Computed values

Crystal  System  Functional  Remark  Result
a-In-Ga-O (cation ratio In:Ga = 3:1)  In atom (neighbours O at 2.07, 2.12, 2.25, 2.25 and 2.35 Å; nearest metal Ga at 3.24 Å; 3.9 Å from the defect) at an O vacancy (charge +2; the missing O was bonded to 2 In and 1 Ga; nearest metals Ga at 2.0 Å, In at 2.5 Å, In at 3.0 Å, In at 3.2 Å and Ga at 3.4 Å)  r2SCAN ΔSCF  not checked against measurements; a learned potential made the glass; includes a lasting rearrangement of the glass; without the cell's charged background, about 0.2 eV higher per unit of positive charge  core-level In 3d binding-energy shift (relative to its element's mean in the defect-free film) 0.47 eV
MoS2 monolayer with Cl on 11.5 S sites per nm²  reaction S(surface) + HCl(g) + 1/2 H2(g) → Cl(surface) + H2S(g), surface area of 1.40 nm² per cell  HSE06//r2SCAN+rVV10  not checked against measurements  mean reaction energy (from 8.6 per nm² up to this coverage) 0.71 eV
NO adsorbed on Ru(0001) precovered with 4.9 C2H5 per nm²  1.02 nm² cell  rev-vdW-DF2  the layer has a lower arrangement that the search missed; the search may have missed a lower arrangement of the layer  net Bader charge on the adsorbate -0.79 e; work function change on adsorption 0.29 eV; highest harmonic wavenumber of the adsorbate 1306 cm-1
the gas-phase dissociative ionization e⁻ + W(CO)3(N2) → W(CO)2(N2) + CO⁺ + 2 e⁻  -  CCSD(T)//ωB97X-D3(BJ)  not checked against measurements  thermochemical threshold energy at 0 K 16.37 eV
a-InGaZnO (In:Ga:Zn = 1:3:2)  O atom (bonded to 1 In, 1 Ga and 1 Zn; 2.94 Å from the defect) at an O vacancy (charge 0; the missing O was bonded to 2 In and 1 Ga; nearest metals In at 1.3 Å, In at 1.8 Å, Ga at 2.9 Å, Zn at 3.3 Å and Zn at 3.5 Å)  DFT-r2SCAN  not checked against measurements; a learned potential made the glass; with the core hole its sign may differ  initial-state O 1s binding-energy shift (relative to its element's mean in the defect-free film) -0.24 eV; initial-state O 1s binding-energy shift (relative to the same atom without the defect) -0.19 eV
low-density amorphous InGaZnO4 (5.24 g/cm³)  In atom (neighbours O at 2.05, 2.14 and 2.16 Å; H at 1.91 Å; nearest metal Zn at 2.81 Å; 1.48 Å from the defect) at an O vacancy holding one H (charge 0; as H on metal; the missing O was bonded to 1 In, 1 Ga and 1 Zn; nearest metals In at 1.5 Å, Ga at 1.8 Å, Zn at 2.2 Å, Zn at 3.4 Å and Zn at 3.5 Å)  HSE06 on r2SCAN geometries  a learned potential made the glass; this form is never the stable one in HSE06  net s spin on the atom (in its PAW sphere) 0.029 electrons; net p spin on the atom (in its PAW sphere) 0.038 electrons; net d spin on the atom (in its PAW sphere) 0.016 electrons
bare a-Al2O3  C atom (in CF; bonded to F, and to O and Al of the surface) of reacted CF2 (split into CF (on Al and O) and F (on Al)), adsorbed at a surface density of 0.90 × 10¹⁴ per cm²  r2SCAN+rVV10  one small patch, and a learned potential made the glass; other products may be lower  bond length C-F 1.33 Å; bond length C-O (to the surface) 1.23 Å; bond length C-Al (to the surface) 2.04 Å; height above the adsorbate-free surface's top heavy atom 0.9 Å
the gas-phase dissociative electron attachment e⁻ + LaCl2(NEt2) → LaCl(NEt2) + Cl⁻  -  CCSD(T)//ωB97X-D3(BJ)  not checked against measurements  thermochemical threshold energy at 0 K 1.77 eV
alpha-GaN  complex of N-site P and Ga-site Fe, energetically preferred configuration in each charge state  DD-r2SCAN  not checked against measurements  relaxation volume (charge -1, Fermi level at the valence band top) 15.9 Å³; relaxation volume (charge -1, Fermi level at the conduction band bottom) 9.9 Å³; slope of the formation energy with tensile biaxial strain in the (001) plane (charge -1, Fermi level at the valence band top) -310 meV/%; slope of the formation energy with tensile strain under uniaxial stress along [100] (charge -1, Fermi level at the valence band top, minimum over orientations) -112 meV/%; slope of the formation energy with tensile strain under uniaxial stress along [100] (charge -1, Fermi level at the valence band top, maximum over orientations) -100 meV/%
gaseous As(CF3)3  name: tris(trifluoromethyl)arsine  binary-encounter-Bethe (BEB) theory on G0W0 levels//ωB97X-D3(BJ)  not checked against measurements  electron-impact ionization rate coefficient (Maxwellian electrons, kT = 2 eV) 7.8e-17 m³/s; electron-impact ionization rate coefficient (Maxwellian electrons, kT = 3 eV) 9.8e-16 m³/s; electron-impact ionization rate coefficient (Maxwellian electrons, kT = 5 eV) 9.7e-15 m³/s; electron-impact ionization rate coefficient (Maxwellian electrons, kT = 10 eV) 7.4e-14 m³/s
ZrO2(-111) (monoclinic, clean surface)  surface Zr atom (bonded to 5 O, and to I of the adsorbate; 0.8 Å below the adsorbate-free surface's top heavy atom) beside reacted TiI4 (split into I3Ti (on O and Zr) and I (on Zr)), adsorbed at a surface density of 0.75 × 10¹⁴ per cm²  r2SCAN+rVV10  other products may be lower  shortest bond length Zr-O 1.92 Å; longest bond length Zr-O 2.32 Å; bond length Zr-I (to the adsorbate) 3.33 Å
reaction Rh(acac)(cod)* → Rh(cyclo[CCH2CH2CHCHCH2CH2CH])(acac)* + H* on Rh(211) precovered with 5.6 Al per nm²  1.78 nm² cell, acac: acetylacetonate, cod: 1,5-cyclooctadiene  harmonic transition-state theory on optB88-vdW//rev-vdW-DF2  the same calculation in rev-vdW-DF2 missed its lab check on clean surfaces' barriers; it may split as it lands; may be too fast, as any rise to the separated fragments isn't counted  log10 of the forward rate constant in s⁻¹ (200 °C) 7.7; log10 of the forward rate constant in s⁻¹ (300 °C) 8.9; log10 of the forward rate constant in s⁻¹ (400 °C) 9.8